Calculated properties

At the r²SCAN level, a Zn atom (bonded to 5 O; 3.64 Å from the defect) at an O vacancy (charge 0; the missing O was bonded to 1 Ga and 3 Zn; nearest metals Zn at 1.7 Å, Zn at 1.7 Å, Zn at 1.9 Å, Ga at 2.1 Å and Ga at 3.3 Å) in amorphous In-Ga-Zn oxide (In:Ga:Zn = 1:3:6) (remark: such values missed their lab check; a learned potential made the glass) shows a C_Q(⁶⁷Zn) of -30.8 MHz and a η (EFG) of 0.84.

At the LAK on r2SCAN geometries level, a Zn atom (bonded to 4 O; 3.07 Å from the defect) at an O vacancy holding two H (charge 0; as two H on metals; the missing O was bonded to 1 Ga and 3 Zn; nearest metals Ga at 1.8 Å, Zn at 2.1 Å, Zn at 2.2 Å, Zn at 3.1 Å and Zn at 3.2 Å) in amorphous Ga-Zn oxide (Ga:Zn = 1:2) (remark: such values missed their lab check; a learned potential made the glass; includes a lasting rearrangement of the glass) shows a C_Q(⁶⁷Zn) of 12.9 MHz.

At the r²SCAN level, a Zn atom (bonded to 4 O; to 5 O without the defect; 3.70 Å from the defect) at an O vacancy (charge 0; the missing O was bonded to 4 In; nearest metals In at 1.4 Å, In at 2.0 Å, In at 2.4 Å, In at 2.8 Å and Zn at 3.7 Å) in In-Zn-O in the amorphous phase (In:Zn at. ratio 2:1) (remark: such values missed their lab check; a learned potential made the glass) shows a C_Q(⁶⁷Zn) of 31.9 MHz and a η (EFG) of 0.35.

According to LAK on r2SCAN geometries, a Zn atom (bonded to 4 O; 3.93 Å from the defect) at an O vacancy with one H 2.9 Å away (charge -1; as H on metal; the missing O was bonded to 1 In and 3 Zn; the metals nearest to the vacant site are Zn at 1.5 Å, Zn at 1.6 Å, Zn at 1.9 Å, In at 2.7 Å and In at 2.9 Å) in In-Zn-O in the amorphous phase (In:Zn at. ratio 1:2) (remark: such values missed their lab check; a learned potential made the glass; metals trap two of the electrons, and in HSE06 such forms are almost never as stable as charge +1) has a C_Q(⁶⁷Zn) of 29.8 MHz.